First-principles data

polar Pca2₁ ZrO$_2$ containing Al on 6.25% of cation sites together with compensating O-site vacancies on 1.56% of O sites, lattice-matched to the polar phase's (111) plane under 0% biaxial strain, own minimum-energy orientation, cation disorder from a single Zr$_{30}$Al$_2$O$_{63}$ SQS by r²SCAN+rVV10 => mean q$_B$(Al) 2.59 e, mean q$_B$(Zr) 2.69 e, mean q$_B$(O) -1.36 e
aqueous conversion of [Bi(C6H5N3)(H2O)8]³⁺ (tricapped trigonal prismatic, singlet, ligand bound by 1 ring N, protonated at ring N) to [Bi(C6H5N3)(H2O)6]³⁺ (capped trigonal prismatic, singlet, ligand bound by 1 ring N, protonated at ring N), balanced by liquid water; ligand, in any protonation state: benzotriazole by r²SCAN-D4/SMD//B3LYP-D4 with no outer waters (remark: not checked against measurements) => standard Gibbs energy change at 25 °C 8.4 kJ mol⁻¹
gaseous LaCl2, name: lanthanum dichloride by PBE0-D3(BJ)//ωB97X-D3(BJ) => ionization energy without geometry relaxation 6.06 eV
slab model of the orthorhombic Pca21 HfO$_2$ (100) surface (free-standing, 6 cation layers), bulk P along [001], HF surface density of 2 per 25 Å² on each of the two faces by r²SCAN+rVV10 (remark: not checked against measurements) => effective coordination number (ECN) in cation layer 1 from the surface, top and bottom averaged 6.8, effective coordination number (ECN) in cation layer 2 from the surface, top and bottom averaged 6.8, effective coordination number (ECN) in cation layer 3 from the surface, top and bottom averaged 6.8